Crystal  Symmetry  System  Functional  Remark  Result
tetragonal KCu2AsS4  I-42m  -  r2SCAN+rVV10  -  ρ_calc 3.74 g/cm^3; energy relative to competing phases 94 meV/atom; E_coh per atom 3.53 eV/atom
orthorhombic Al2TeO6  Pbcn  -  r2SCAN meta-GGA  -  V/N 9.5 A^3/atom
monoclinic Ge4Si5O18  C2  -  r2SCAN meta-GGA  -  elastic shear modulus 36 GPa; Young modulus 84 GPa
monoclinic Sc3SiSe2(131) surface  C2/c  -  r2SCAN+rVV10  -  surface energy per unit area 0.83 J m-2
HfSn2O6  P42/mnm  -  r2SCAN meta-GGA  -  bulk modulus B 214 GPa
monoclinic V3Mn5Si16  P2_1/m  As as a dilute alloying solute  r2SCAN meta-GGA  -  solution energy of As 0.95 eV; solution energy of As at the solubility limit 1.20 eV; V(cell with one As solute) − V(pristine cell) 4.5 Å3; change in heat of solution ΔH_sol on going from the elemental reference to saturation 0.25 eV
tetragonal LaYRu4Si4  P4/nmm  -  r2SCAN meta-GGA  -  bulk modulus B 139 GPa
tetragonal HfZr2N4  I-42d  -  r2SCAN meta-GGA  -  ρ_calc 8.99 g/cm^3; energy relative to competing phases 72 meV/atom; E_coh per atom 7.03 eV/atom
La4PtGa3  Pmm2  -  r2SCAN+rVV10  -  ρ_calc 7.45 g/cm^3; energy relative to competing phases 39 meV/atom; E_coh per atom 4.80 eV/atom; DOS(EF) 0.85 per eV per atom
Ca3BiI3  Pmmm  interstitial H  the study of a defect (r2SCAN+rVV10, against HSE06's band edges, with one trapped carrier's self-interaction removed)  -  defect formation enthalpy at mid-gap EF under the growth conditions most favourable to the defect 1.22 eV
cubic Sc2Ni6B  Fm-3m  -  r2SCAN meta-GGA  the magnetic order is undecided  total magnetic moment per atom 0.09 Bohr magnetons per atom
trigonal Cs8MnSn8I7O48  P312  -  r2SCANh  -  V/N 18.2 A^3/atom
cubic Mg2RuH6  Fm-3m  -  r2SCAN+rVV10  -  V/N 7.9 A^3/atom
monoclinic BiAsSe3  P2_1/c  -  r2SCAN+D4  -  total magnetic moment per atom 0.00 Bohr magnetons per atom
orthorhombic Be3Se2S  Imm2  Li_Be  r2SCAN+rVV10, against HSE06's band edges  -  dopant acceptor ionization energy EA − EV 0.46 eV; energy separation between the deepest defect level and the nearest band edge 0.46 eV
rhombohedral LiGe2(AsO4)3  R-3c  -  r2SCAN+rVV10  -  elastic shear modulus 59 GPa; Young modulus 151 GPa